{"formula": "reaction chain-C6* → 2 CCC* on Si-terminated tetragonal WSi2(112)", "case": "chain-C6: a chain of bare carbon atoms", "xc": "harmonic transition-state theory on RPBE//rev-vdW-DF2", "remark": "the surface itself rearranges", "common logarithm of the rate constant of the back reaction in s⁻¹ per site, at 300 °C and unit coverages": -6.2}
{"formula": "reaction Mo((CH3)3CNH)(NH2)* → Mo((CH3)3CNH)(NH)* + H* on Mo/N-terminated β-Mo2N(001)", "xc": "harmonic transition-state theory on rev-vdW-DF2", "remark": "this method missed its lab check on barriers", "common logarithm of the rate constant of the back reaction in s⁻¹ per site, at 300 °C and unit coverages": 1.7}
{"formula": "the reaction Rh(MeCp)(chd)* → Rh(cyclo[CH2CHCHCHCHCH])(MeCp)* + H* on Rh(211)", "case": "chd: 1,3-cyclohexadiene", "xc": "harmonic transition-state theory on optB88-vdW//rev-vdW-DF2", "remark": "the same calculation in rev-vdW-DF2 missed its lab check on barriers; a bond is so stretched that an adsorbate may be little more than its pieces; DFT didn't follow the whole path", "common logarithm of the rate constant of the back reaction in s⁻¹ per site, at 300 °C and unit coverages": -6.0}
{"formula": "reaction Ru(dmbd)(CO)3* → Ru(CO)3* + dmbd* on Ru(10-11)", "case": "dmbd: 2,3-dimethylbutadiene", "xc": "harmonic transition-state theory on r2SCAN+rVV10//rev-vdW-DF2", "remark": "the same calculation in rev-vdW-DF2 missed its lab check on barriers; a ligand is bound by another atom than usual; it probably has a faster way to split; only an estimate, as no saddle converged", "common logarithm of the rate constant of the back reaction in s⁻¹ per site, at 300 °C and unit coverages": 5.3}
{"formula": "reaction C6H6* → CHCHCHCHCHCH* on Cu(111)", "xc": "harmonic transition-state theory on RPBE//rev-vdW-DF2", "log10 of the reverse rate coefficient in s⁻¹ at 300 °C": 10.7, "common logarithm of the reaction probability per molecule striking the surface from the gas at 300 °C": -31.4}
{"formula": "surface reaction TiI4(ads) + AlI3(ads) → AlI4(ads) + TiI3(ads) on Al-terminated Al3Ti(110)", "xc": "harmonic transition-state theory on r2SCAN+rVV10//rev-vdW-DF2", "remark": "the same calculation in rev-vdW-DF2 missed its lab check on barriers; a pose with a barely broken bond is lower; the program warned about an electronic state; close to its periodic image, so may depend on the cell's size; only an estimate, as no saddle converged; further bonds break past the saddle", "common logarithm of the rate constant of the back reaction in s⁻¹ per site, at 300 °C and unit coverages": 7.6}
{"formula": "the reaction CH3CH2CH3* → CH3CH2CH2* + H* on Al-terminated γ-TiAl(110)", "xc": "harmonic transition-state theory on rev-vdW-DF2", "remark": "this method missed its lab check on barriers; a lower minimum than the products' lies just after the saddle", "common logarithm of the rate constant of the back reaction in s⁻¹ per site, at 300 °C and unit coverages": 1.9}
{"formula": "surface reaction AlH(CH3)2Cl(ads) + RuCl3(ads) → Al(CH3)2Cl(ads) + RuHCl3(ads) on Al-terminated RuAl(100)", "xc": "harmonic transition-state theory on r2SCAN+rVV10//rev-vdW-DF2", "remark": "the same calculation in rev-vdW-DF2 missed its lab check on barriers; the barrier may be far too high, as the path may not begin at the reactant's lowest pose", "common logarithm of the rate constant of the back reaction in s⁻¹ per site, at 300 °C and unit coverages": 1.5}